crystal  symmetry  system  functional  remark  electron affinity [eV]  measured
SrAs2O6  P63/mcm  (10-12) surface, ending in 2 O over As, from the bulk band edges  hybrid DFT (HSE06)  -  3.2  -
Zr2Pt2GaBi  I-42d  (112) surface, ending in Zr over Zr and Pt, from the bulk band edges  DFT (r2SCAN)  -  2.4  -
andalusite (Al2SiO5)  -  (101) surface plane, outermost layer O, subsurface O and AlSi, from the bulk band edges  DFT (r2SCAN)  -  2.4  -
AlAgTeS  I212121, no. 24  (101) surface plane, outermost layer Te, subsurface Al, from the bulk band edges  hybrid DFT (HSE06)  -  4.0  -
MgCu2SiS4  I-42m, no. 121  (103) surface plane, outermost layer S, subsurface Si, from the bulk band edges  DFT (r2SCAN)  -  3.4  -
Co2K3F7  C2, no. 5  (311) surface plane, outermost layer KF, subsurface Co and 2 F, from the bulk band edges  hybrid DFT (HSE06)  -  1.3  -
As2S5  Fdd2  (100) surface, ending in S (out of AsS) over As (out of AsS) and S, from the bulk band edges  r2SCAN+rVV10  -  3.8  -
Zn3TeSe2  Cc  (33-1) surface, ending in Zn over Zn2TeSe2, from the bulk band edges  hybrid DFT (HSE06)  -  3.7  -
Sb2Te2S  Pnma, no. 62  (010) surface plane, outermost layer Sb2Te2S, subsurface Sb2Te2S, from the bulk band edges  hybrid DFT (HSE06)  -  4.3  -
VZrF6  Fm-3m, no. 225  (100) surface plane, outermost layer a half layer of F, subsurface ZrVF4, 2 F and ZrVF4, from the bulk band edges  r2SCAN+U  -  2.9  -
WO5P  Pna21, no. 33  (100) surface plane, outermost layer O, subsurface P, from the bulk band edges  hybrid DFT (HSE06)  -  7.2  -
BiLaBa2O6  C2/m, no. 12  (001) surface plane, outermost layer a half layer of La, subsurface O, from the bulk band edges  hybrid DFT (HSE06)  -  0.6  -
SnZnCu2Se2S2  Fmm2, no. 42  (100) surface plane, outermost layer ZnSnSe2, subsurface Cu2S2, from the bulk band edges  DFT (r2SCAN)  -  5.2  -
Hg4MgS5  I-4m2, no. 119  (001) surface plane, outermost layer a half layer of Hg, subsurface S, Hg, S, Hg, S and Mg, from the bulk band edges  r2SCAN+rVV10  -  5.3  -
B8 barium oxide  -  (10-12) surface plane, outermost layer Ba, subsurface 2 O, from the bulk band edges  hybrid DFT (HSE06)  -  0.1  BaO (Fm-3m): electron affinity = 1.3 eV
orthorhombic Sb2Se3  Pnma  (001) surface, ending in Se over Sb, from the bulk band edges  hybrid DFT (HSE06)  -  4.4  Sb2Se3 (Pnma): electron affinity = 4.15 eV
MgGaF5  C2221  (130) surface, ending in F over F and Ga, from the bulk band edges  hybrid DFT (HSE06)  -  4.1  -
Cd2OS  I-42d, no. 122  (001) surface plane, outermost layer a half layer of Cd, subsurface OS, from the bulk band edges  hybrid DFT (HSE06)  -  4.7  -
LuNbO4 (lutetium niobate)  P2/c, no. 13  (001) surface plane, outermost layer O, subsurface O and LuNb, from the bulk band edges  DFT (r2SCAN)  -  4.0  -
TbKCs2Cl6  Fm-3m, no. 225  (110) surface plane, outermost layer 2 Cl, subsurface Cs2KTbCl2, from the bulk band edges  hybrid DFT (HSE06)  4f levels left out  1.3  -
SrZnCrP2O8  P-1, no. 2  (-111) surface plane, outermost layer Zn (out of ZnO), subsurface O (out of ZnO) and O, from the bulk band edges  hybrid DFT (HSE06)  -  1.7  -
perovskite BiSrO3  -  (10-1) surface plane, outermost layer O, subsurface O and O, from the bulk band edges  hybrid DFT (HSE06)  -  3.6  -
Ir3LaSi7  R-3c, no. 167  (0001) surface plane, outermost layer a half layer of La, subsurface 3 Si, from the bulk band edges  DFT (r2SCAN)  -  3.7  -
Sr4RhO6  R-3c  (10-11) surface, ending in O over 2 Sr, from the bulk band edges  hybrid DFT (HSE06)  -  1.9  -